Fe-Co compound Fe5Co (P-62m, No. 189) by MACE-MPA-0 (machine-learned potential) -> highest zone-centre vibration of the computed cell 157.7 cm⁻¹, energy of mixing from Co and Fe in the P63/mmc structure 28.28 meV/atom
CaBiN (Pmmn) by r²SCAN -> density of states within about 0.2 eV of the Fermi level 0.129 states/eV per atom
Ag-Cu-Al compound AgCuAl (P-3m1, No. 164) by r2SCAN-L -> volume 15 Å³ per atom
Ga2Te3 (gallium sesquitelluride) (I4_1md, No. 109), +0.75% biaxial strain in the (001) plane by LDA -> volume 33 Å³ per atom